Simulation summary

With r2SCAN-D4/SMD//B3LYP-D4, we obtain for the aqueous cleavage of the Hf-O bond of Hf(OH)3-OY(OH)2(H2O) (a cluster model of doped or mixed HfO2) by HF2⁻ (3 further explicit waters, etchant at 1 mol/L, a path on which the metal first binds the new group) (remark: this method missed its lab check; rough, as its top isn't a saddle; the metal has fewer neighbors than in many solids, so may react far more easily than its film; the metal may hold too few waters; ωB97M-V's barriers on metals are below measured ones; forms with a further bridge, which can be much lower, were left out) a Gibbs free energy barrier at 25 °C (largest rise from the reactants or any preceding minimum) of 46.3 kJ/mol and a log10(k_Eyring/s⁻¹) per bond at 25 °C with 1 mol/L etchant of 4.7.
Calculations on the reaction O-H* + HfCl4 → O-HfCl3* + HCl at a full inhibitor layer of bis(dimethylamino)dimethylsilane (bound by SiMe2(NMe2)2 + H* → SiC4H12N* + C2H7N; 2.0 per nm²), less one molecule per cell, on amorphous TiO2 film surface with an areal OH density of 4.1/nm² (1.46 nm² cell, gas at 10 Pa) with transition-state theory on HSE06-D3(BJ)//r2SCAN+rVV10 (remark: not checked against measurements; from a constrained structure, not a true saddle; one patch of a glass that a learned potential made; with estimated vibrations) yield a lg(r_net / s⁻¹) per site, competing pathways excluded, T = 150 °C of 4.1, a lg(r_net / s⁻¹) per site, competing pathways excluded, T = 250 °C of 4.1 and a lg(r_net / s⁻¹) per site, competing pathways excluded, T = 350 °C of 4.1.
With ωB97M-V/SMD//B3LYP-D4, we obtain for Si–N bond cleavage by aqueous OH⁻ in the silicon nitride cluster model Si(NH2)2F-NHSiH3 (1 further explicit water, etchant at 1 mol/L, associative path) (remark: this method missed its lab check; with so few waters the separated reactants lie too high, so the etchant seems too reactive; ωB97M-V's Si-N barriers are far below those from measured etch rates) an in vacuo electronic energy contribution to the free energy of activation at 25 °C of 104.5 kJ/mol, an implicit solvation term in ΔG‡ (25 °C) of -60.9 kJ/mol, a ZPE correction to the activation free energy at 25 °C of -1.3 kJ/mol, a thermal contribution to the activation enthalpy (excluding zero-point energy) at 25 °C of -0.5 kJ/mol and a -TΔS term in the Gibbs free energy barrier at 25 °C of 0.5 kJ/mol.
With HSE06 on r2SCAN geometries, we obtain for an O atom (bonded to 2 In and 2 Zn; 2.86 Å from the defect) at an O vacancy holding one H (charge +1; as H on metal; the missing O was bonded to 3 In; nearest metals In at 2.0 Å, In at 2.1 Å, In at 2.2 Å, In at 3.2 Å and Ga at 3.6 Å) in a-InGaZnO (In:Ga:Zn = 3:1:1) (remark: such values missed their lab check; a learned potential made the glass) a C_Q (e²qQ/h) of ¹⁷O of -3.72 MHz.
With r2SCAN molecular dynamics, we obtain for the recoil ejection of O from the surface of bare α-Al2O3(0001) (kick 25° from the outward normal at a random open azimuth to the O atom, which has 3 O-Al bonds to the surface and lies 0.14 Å below the highest atom, 1.37 nm² cell at 0 K, one trajectory after a recoil of 14.09 eV) a potential energy change ΔV at 4.92 fs along the trajectory of 1.52 eV, a potential energy change ΔV at 9.47 fs along the trajectory of 3.55 eV, a potential energy change ΔV at 14.58 fs along the trajectory of 5.70 eV, a potential energy change ΔV at 20.47 fs along the trajectory of 7.08 eV, a potential energy change ΔV at 28.18 fs along the trajectory of 7.81 eV and a potential energy change ΔV at 35.47 fs along the trajectory of 8.27 eV.
With transition-state theory on optB88-vdW//r2SCAN+rVV10, we obtain for the reaction Ru(tmm)(CO)3 → Ru(tmm)(CO)2* + CO (Ru(tmm)(CO)3 = tricarbonyl(trimethylenemethane)ruthenium) at a full inhibitor layer of hexafluoroacetylacetone (enol) (bound by Hhfac + NH2* → C5HO2F6* + NH3; 1.7 per nm²) on amorphous Si3N4 with 4.3 NH2 and 4.3 NH per nm² (1.16 nm² cell, gas at 10 Pa) (remark: not checked against measurements; an unconfirmed saddle; its edge-sharing tetrahedra may be unusually reactive; one patch of a glass that a learned potential made; the slab has a lower form; with estimated vibrations) a lg(r_net / s⁻¹) per site, competing pathways excluded, T = 150 °C of -21.5, a lg(r_net / s⁻¹) per site, competing pathways excluded, T = 250 °C of -17.4 and a lg(r_net / s⁻¹) per site, competing pathways excluded, T = 350 °C of -14.7.
With optB86b-vdW on r2SCAN geometries, we obtain for an interstitial Cu atom in CNTi2 [I41/amd] (an ordered alloy) (remark: not checked against measurements) a heat of solution of Cu from bulk copper of 6.63 eV.
Calculations on S at the O position in cubic O3SrTi with r2SCAN with HSE06 band edges (remark: the host's gap is unsure) yield a (4+/0) charge transition level above the VBM of 1.48 eV and a (4+/0) charge transition level below the CBM of 1.85 eV.
Calculations on a Sc–H defect pair (Sc_Hf–H_i) in ordered Hf0.5Zr0.5O2 [Pc] (polar orthorhombic phase, Hf and Zr in alternate (001) planes, charge -2, C1 symmetry, local vibrational mode: the 3rd highest of 3) with r2SCAN yield a fraction of the mode's kinetic energy localized on the defect's H atom of 0.90, a squared amplitude of the normalised mass-weighted eigenvector on one O atom at a distance of 2.18 Å from the defect H of 0.04 and a squared amplitude of the normalised mass-weighted eigenvector on one O atom at a distance of 2.29 Å from the defect H of 0.02.
With transition-state theory on r2SCAN on r2SCAN+rVV10 geometries, we obtain for one CO molecule in amorphous SiN:H network in which H makes up 20% of the atoms (Si44N62H26 cell) (remark: not checked against measurements; the glass is a bond-switching model; for the intact gas, which may also react with the glass; uncertain by an order of magnitude or more; a real film may be far more permeable; in some cells what the saddle joins is unconfirmed, or the gas reacts beyond the saddle) a lg P at 25 °C (permeability P in mol/(m·s·Pa), dilute permeant, median over 5 cells) of -66.4, a lg P at 200 °C (permeability P in mol/(m·s·Pa), dilute permeant, median over 5 cells) of -47.8 and a lg P at 400 °C (permeability P in mol/(m·s·Pa), dilute permeant, median over 5 cells) of -38.3.
Calculations on the reaction O-H* + Ru(EtCp)2 → O-Ru(EtCp)* + EtCpH (Ru(EtCp)2 = bis(ethylcyclopentadienyl)ruthenium) at a full inhibitor layer of tris(dimethylamino)(methyl)silane (bound by SiMe(NMe2)3 + H* → SiC5H15N2* + C2H7N; 1.4 per nm²) on amorphous SiO2 film surface with an areal OH density of 4.1/nm² (1.45 nm² cell, gas at 10 Pa) with transition-state theory on rev-vdW-DF2//r2SCAN+rVV10 (remark: not checked against measurements; one patch of a glass that a learned potential made; the slab has a lower form; with estimated vibrations) yield an E_a(from adsorbed state, 250 °C) in the Arrhenius rate law of 2.51 eV, a log10 of the rate constant from the adsorbed state in s⁻¹ at 250 °C of -13.1, a log10(k_rev/s⁻¹) at 250 °C of 4.1, an E_a,des of the gaseous product at 250 °C (Arrhenius) of 1.37 eV, a log10(k_des/s⁻¹) of the gaseous product at 250 °C of 4.5 and a log10 of the forward rate per site in s⁻¹ at 250 °C, ignoring the reverse reaction of -20.5.
With r2SCAN + T-matrix and Boltzmann transport, we obtain for Mn on Mg's site in MgO [Fm-3m] (charge +2, 3 unpaired electrons, no free-carrier scattering, 1e20 defects/cm³) (remark: this method missed its lab check on dopants that give free carriers; the defect's scattering is probably a little low; leaves out scattering by the defect's spin or reorientation) a phononic thermal conductivity k_ph at 200 K of 68.3 W/(m K), a phononic thermal conductivity k_ph at 400 K of 33.4 W/(m K) and a phononic thermal conductivity k_ph at 600 K of 21.8 W/(m K).
Calculations on a C–Si defect pair (C_O–Si_Ga) in β-Ga2O3 (charge -1, on the O site with 4 Ga at 1.87 to 2.07 Å and the Ga site with 4 O at 1.84 to 1.87 Å, atom: C with 1 Si at 1.76 Å and 3 Ga at 1.95 to 2.00 Å, part of the defect) with r2SCAN ΔSCF (remark: such values missed their lab check) yield a C 1s initial-state CLS vs. C_i (q = +4) of -10.51 eV.
Calculations on the reaction Si(CH3)3* → Si(CH3)2* + CH3* on Al-terminated θ-CuAl2(001) with harmonic transition-state theory on RPBE//rev-vdW-DF2 yield a log10 k_fwd (s⁻¹) at 200 °C of 1.4, a log10 k_fwd (s⁻¹) at 300 °C of 3.3, a log10 k_fwd (s⁻¹) at 400 °C of 4.7 and a common logarithm of the rate constant of the back reaction in s⁻¹ per site, at 300 °C and unit coverages of 2.1.
Calculations on the gas-phase ion-pair formation e⁻ + AlMe2(OEt) → AlMe(OEt)⁺ + CH3⁻ + e⁻ with PBE0-D3(BJ)//ωB97X-D3(BJ) (remark: not checked against measurements) yield a 0 K thermochemical threshold energy of 9.84 eV.
With PBEsol, we obtain for La,F-codoped polar orthorhombic ZrO2 (Pca2₁) with La on 12.5% of cation sites and F on 6.25% of anion sites (stress-free, one quasi-random Zr28La4O60F4 cell) an average low-frequency dielectric constant at constant strain of 27.0, an ε_11^S (static, a = long axis) of 23.2, an ε_b at fixed strain (static) of 28.3 and a polar-axis (c) static dielectric constant, strain-clamped of 29.4.
With ωB97M-V//ωB97X-D3(BJ), we obtain for the gas-phase dissociation CH2=CMeCOOMe⁺ → CH3C(CH2)C(O)OCH2⁺ + H (parent molecule: methyl methacrylate) (remark: not checked against measurements) a reaction energy for dissociation at 0 K of 1.80 eV.
Calculations on an O atom (neighbours Zn at 1.92 Å (which has 3 O), Zn at 1.94 Å (4 O), Zn at 1.97 Å (4 O), Zn at 2.04 Å (5 O); 2.49 Å from the defect) at interstitial H (charge 0; as H on metal; nearest metals Zn at 1.8 Å, Zn at 1.8 Å, Zn at 2.6 Å, Zn at 2.7 Å and Zn at 3.1 Å) in amorphous Ga-Zn-O with Ga:Zn = 1:5 with r2SCAN (remark: a learned potential made the glass; the structure isn't a minimum in HSE06; this form is never the stable one in HSE06) yield an A_iso(¹⁷O) of -14.5 MHz, a ¹⁷O hyperfine coupling A_xx (smallest-magnitude principal value) of 10.8 MHz, a ¹⁷O HFC tensor principal value of intermediate magnitude of 11.1 MHz and a largest-magnitude principal value of the ¹⁷O hyperfine tensor of -65.5 MHz.
Calculations on the Σ37 (610)[001] symmetric tilt grain boundary in diamond-cubic Si with r2SCAN yield a shortest distance between two silicon atoms of 2.30 angstrom.
Calculations on the oxidative addition Co(CO)3(g) + SiH2Cl2(g) → Co(SiH2Cl)Cl(CO)3(g) with transition-state theory with Eckart tunneling on r2SCAN-D4//ωB97X-D3(BJ) (remark: the same calculation in ωB97M-V missed its lab check on rates; may be far slower at low pressure) yield a common logarithm of the high-pressure limiting rate coefficient in cm³ molecule⁻¹ s⁻¹ at 100 °C of -13.4, a common logarithm of the high-pressure limiting rate coefficient in cm³ molecule⁻¹ s⁻¹ at 200 °C of -13.7, a common logarithm of the high-pressure limiting rate coefficient in cm³ molecule⁻¹ s⁻¹ at 300 °C of -13.9 and a common logarithm of the high-pressure limiting rate coefficient in cm³ molecule⁻¹ s⁻¹ at 400 °C of -14.0.
Calculations on OH on NiAl(110) with mixed Al/Ni termination (0.94 nm² cell) with r2SCAN+rVV10//rev-vdW-DF2 (remark: not checked against measurements) yield an average formation energy per adsorbed species at 1.1 per square nanometre, relative to H2O and H2 in the gas phase of -0.81 eV.
With HSE06-D3(BJ)//r2SCAN+rVV10, we obtain for the etch step (*C)3CH + H2O(g) → (*C)3C(OH) + H2(g) (H2O replacing H) on diamond(111), with one H on each top C atom (0.88 nm² cell) (remark: not checked against measurements) an E_ads before reaction (negative = bound) of -0.11 eV, a reaction energy ΔE = E(separated products) − E(separated reactants) of 0.97 eV, a reaction energy to the adsorbed products, referenced to the separated reactants, excluding desorption of 0.90 eV and an energy to desorb the gaseous product of 0.07 eV.
With ωB97X-D3(BJ), we obtain for the gas-phase reaction Al(CH3)3 + SiF(OH)(OSiH3)2 → Al(OSiF(OSiH3)2)(CH3)2 + CH4 (second reactant: a molecular model of a silanol beside a fluoride; surface modeled: silica) (remark: the new group bends back onto the metal, which a surface may not allow) a reaction entropy change ΔS at 298 K and a pressure of 1 bar of -66.2 J/(mol K) and a zero-point energy correction to the reaction enthalpy of 6.3 kJ/mol.
Calculations on BH2N(C(CH3)(NCH3))(CH3) adsorbed on Ru(10-15) with rev-vdW-DF2 yield a d_min(B–Ru), adsorbate B to surface Ru of 2.24 angstrom, a d_min(H–Ru), adsorbate H to surface Ru of 1.74 angstrom, a d_min(N–Ru), adsorbate N to surface Ru of 2.08 angstrom, a d_min(C–Ru), adsorbate C to surface Ru of 2.12 angstrom, a longest boron-hydrogen bond length in the adsorbate of 1.35 angstrom and a length of the B–N bond in the adsorbed state of 1.55 angstrom.